First-principles data

With HISS, we obtain for interstitial H near the Si3N4/GaN interfaces on both polar faces (a-Si3N4/GaN(0001) (Ga face) interface 1, 2.7 Å into the a-Si3N4, 1 N bonded at q = +2, 1 Si bonded at q = -1) (remark: one site in one model; the defect moves or rebonds away from this site; its depth differs with its charge; the same calculation in HSE06 missed its lab check) a transition level above valence band of GaN (+1/-1) of 3.28 eV.
Calculations on an interface-adjacent H interstitial in the HfO2/GaN(0001) heterostructure (0.1 Å from interface 2 toward the GaN bulk, N-polar GaN(000-1) in contact with HfO2, +1 charge state bonded to 1 N, -1 charge state bonded to 3 Hf) with DFT (r2SCAN) (remark: one site in one model; a metastable level in HSE06; includes a wider rearrangement of the stack; the H stays a proton, with its electrons on the stack's own atoms; not converged with the cell's size; the same calculation in HSE06 missed its lab check) yield a transition level above valence band of GaN (0/-1) of 0.63 eV.
Calculations on a Ga vacancy decorated with 3 H atoms near the Al2O3/GaN(0001) interface (0.8 Å deep in GaN, interface 1, Ga-face (0001) GaN/Al2O3) with DFT (r2SCAN) (remark: one site in one model; a metastable level in HSE06; the defect moves or rebonds away from this site; includes a wider rearrangement of the stack; an unsure charge correction; its depth differs with its charge; the same calculation in HSE06 missed its lab check) yield a transition level above valence band of GaN (+5/+4) of 0.09 eV.
Calculations on a Ga DB (N_3 back-bonds) with added Br, SiO2 on polar GaN, near-interface (0.7 Å deep in GaN, interface 1, Ga-face (0001) GaN/SiO2) with hybrid DFT (HSE06) (remark: one site in one model; a metastable level; a lower structure may be missing; the passivant also bonds to other atoms; a nearby site is lower; a lower state of another sort isn't counted; this method missed its lab check) yield a transition level above valence band of GaN (+2/+1) of 0.72 eV.